- YMnCo$_4$ (P6$_3$mc): r²SCAN ρ 7.51 g cm⁻³, ΔE vs. competing phases 37 meV per atom, crystal binding energy relative to isolated atoms 4.47 eV atom⁻¹, N(E$_F$) 0.74 per eV per atom
- As$_2$Te$_2$Se (P2$_1$/c): r2SCAN+D4 ρ 5.43 g cm⁻³, ΔE vs. competing phases 8 meV per atom
- As$_2$Se$_2$S (P2$_1$/c): r2SCAN+rVV10 ρ 4.42 g cm⁻³, crystal binding energy relative to isolated atoms 3.06 eV atom⁻¹
- CaHf$_6$TiCo$_6$PtSb$_7$As (R3m): r²SCAN ρ 9.90 g cm⁻³, ΔE vs. competing phases 2 meV per atom, crystal binding energy relative to isolated atoms 5.12 eV atom⁻¹
- Nb$_4$VBe$_2$Si (I4/mcm): r²SCAN ρ 6.72 g cm⁻³, crystal binding energy relative to isolated atoms 5.70 eV atom⁻¹, N(E$_F$) 0.733 per eV per atom
- NbVO$_5$ (P4/n): r2SCAN+U ρ 4.03 g cm⁻³, ΔE vs. competing phases 7 meV per atom
- gallium antimonate (P2$_1$/c): r²SCAN ρ 6.54 g cm⁻³, ΔE vs. competing phases -100 meV per atom, crystal binding energy relative to isolated atoms 4.59 eV atom⁻¹; vs measured: GaSbO4 (tetragonal, P42/mnm): density = 6.54 g/cm³ (powder, experimental density)
- LaZn$_2$PN$_4$ (I$\bar{4}$2m): r²SCAN ρ 6.20 g cm⁻³, ΔE vs. competing phases -64 meV per atom, crystal binding energy relative to isolated atoms 4.55 eV atom⁻¹